Calculated properties

r²SCAN+rVV10 gives Sb4S3 [R-3m] a N_5s(EF) of Sb in states/(eV·Sb atom) of 0.012, a N_5p(EF) of Sb in states/(eV·Sb atom) of 0.11 and a N_3p(EF) of S in states/(eV·S atom) of 0.017.
DFT-r2SCAN gives D022-MgAl3 [I4/mmm] an avg. Bader charge (Mg) of 1.55 e and an avg. Bader charge (Al) of -0.52 e.
r²SCAN+rVV10 predicts that La4C2Cl5 [Immm] has an avg. Bader charge (La) of 1.71 e, an avg. Bader charge (C) of -1.40 e and an avg. Bader charge (Cl) of -0.81 e.
DFT-HSE06 gives BiCrOsO6 [P-31c] a maximum absolute local magnetic moment on Cr (atomic-sphere integration) of 2.38 μB, a maximum absolute local magnetic moment on Os (atomic-sphere integration) of 0.94 μB and a maximum absolute local magnetic moment on O (atomic-sphere integration) of 0.11 μB.
r²SCAN+rVV10 gives RbSr2LaBr8 [P2/m] a formation enthalpy of -2.23 eV per atom.
r²SCAN+rVV10 predicts that V(CN2)F [Cmcm] has a mh* (∥ a) of 2.3 m₀, a mh* along c of 2.7 m₀ and an effective hole mass parallel to b of 7.2 m₀.
DFT-r2SCAN predicts that V2Co2Au [P4/mbm] has a CIE L* of 81, a CIELAB a* (+ red, − green) of -1, a CIE 1976 b* coordinate of -2 and a chroma (C*ab) of 2.
DFT-r2SCAN gives Cs2Sr(N3)4 [Cmcm] a mh* along c of 7.3 m₀ and a mh* (∥ a) of 38 m₀.